Simulation summary

* Ti6In2N, (111) film, about 10 Å thick (on the ordered crystal's own axes): GGA-PBEsol electron work function 4.56 eV
* Mg4Pd2GaAl in P-6m2, (11-20) surface, 4.4 Å film: HSE electron work function 3.83 eV
* Hf3ZrTiSe9Cl, 2D sheet, dopants on nearby sites: r²SCAN (remark: doubtful) electron work function 4.98 eV
* columbium(111) surface in Fd-3m, #227, t_film = 6.6 Å: HSEsol electron work function 4.48 eV; vs expt.: Nb (bcc, Im-3m): work function = 4.36 eV (single crystal, (111) face)
* PtAu3(11-20) surface in P-6m2, #187, t_film = 5.6 Å: HISS electron work function 5.11 eV
* ZrNi5Al4(110) surface in P4/mmm, #123, t_film = 8.2 Å: HSE electron work function 4.39 eV
* NiTeS in P3m1, #156, 2D sheet, 2-layer-thick film: r2SCAN+D3(BJ) (remark: doubtful) electron work function 4.44 eV
* V2MoO6(100) surface in P4_2/mnm, #136, t_film = 9.3 Å: GGA-PBEsol (remark: doubtful) electron work function 5.64 eV
* MgMnRhPt, (110) film, about 9 Å thick: MGGAC electron work function 4.34 eV
* Y2Ga2Se(11-20) surface in R-3m, #166, t_film = 8.2 Å: GGA-PBEsol electron work function 3.79 eV
* CaMgP2Se6, neutral point defect Mg_P in a sheet, cell size N_atoms = 30: GGA-PBEsol (remark: doubtful) electron work function 5.88 eV
* Nb4V2Mo3(10-10) surface in P-3m1, #164, t_film = 7.8 Å: r²SCAN electron work function 3.83 eV